platinum disulfide [P6₃mc], two-dimensional crystal, 4 layers by HSE06+D3(BJ) => calculated smallest valence-to-conduction band gap at the same k-point 1.972 eV
LaRh₃In₄ [Im3̄m] by BEEF-vdW => enthalpy of formation 0.03 eV per atom
W2S3Te [P2/m] by BEEF-vdW => hole conductivity effective mass (directional harmonic mean) 1.080 m_e
CdZnO2 [Pna21], (010) surface, 6.9 Å film by r2SCAN => surface energy γ 1.02 J/m²
Rb₆TeSe₅ [P31m] by SevenNet-0+D3(BJ) (machine-learned potential) (remark: doubtful: it relaxed to a cell whose proportions differ from the given one's by over 8%) => G_Hill 10.47 GPa, Young's modulus (Voigt–Reuss–Hill average) 26.32 GPa, largest normal-mode wavenumber at the simulation cell's Brillouin-zone center 125.4 cm^-1, ΔH_mix relative to RbSe (P6̄2m) and RbTe (P6̄2m) -11.87 meV atom⁻¹, Poisson's ratio from the Hill-averaged bulk and shear moduli 0.257, longitudinal sound velocity vl (polycrystalline) 2.931 km s⁻¹
RbScTe₂ [R3̄m], (112̄0) surface, 4.3 Å film by r2SCAN => ionization potential (IP) 5.00 eV
Zr₃CN₂ [P6̄m2], neutral Cᵢ center, 36-atom cell, from the pure elements by PET-OMat-S (machine-learned potential) => energy of formation 3.00 eV
TaNbRu₅Co [P4/mmm], neutral Va_Ru center (next to 4 Nb and 8 Ru), 32-atom cell, from the pure elements by LDA (remark: doubtful: it includes the strain energy of another functional's geometry) => energy of formation 2.83 eV
Sc₂Co₃Al [P6₃/mmc], (101̄0) surface, 8.7 Å film by PBEsol => E_vac − EF 3.49 eV
palladium monotelluride, (112̄0) thin film, about 10 Å thick, with Fe for the outermost Pd by LDA => density of states N(E) averaged over approximately EF ± 0.2 eV 0.818 states/eV per atom, largest single-site spin moment (m_max) 1.893 Bohr magnetons
Ga6P5As [C2] by r²SCAN+D3(BJ)-ATM => average volume per atom 20.4 Å³ per atom
Mo₉PtNiCu [P4mm], Nb_Mo center (next to 8 Mo and 4 Ni), 1 in 36 by r2SCAN => ΔE_sub -0.07 eV